r²SCAN+rVV10 predicts that HfCp2Me2 adsorbed on bare β-Mo2N(001) (coverage 0.69 per nm², intact) (remark: partly dissociated, with a bond stretched by over 18%; the surface is metastable, as it has a lower form) has a net Bader charge on the adsorbate of -1.11 e and a work function change on adsorption of -0.40 eV.

rev-vdW-DF2 predicts that CH$_2$CH* on CH-precovered Ru(0001), 9.8 CH nm⁻² (slab cell with a surface area of 1.02 nm²) has a net Bader charge on the adsorbate of -0.37 e, a work function change on adsorption of -0.16 eV and a highest harmonic wavenumber of the adsorbate of 3118 cm-1.